Calculated properties

Q: What does r²SCAN+rVV10 give for Sc-doped rutile TiO$_2$ (3 Sc on Ti sites and 1 on interstitial sites per 16 f.u.) (lowest arrangement found, stress-free, space group P1, the ideal rutile cell's axes a ≤ b) (remark: this method missed its lab check; the rutile cell can't hold a distortion that may lower it; undoped rutile TiO2 comes out much too soft)?
A: The fractional soft-mode contribution to ε$_{ion}$ along c is 0.18.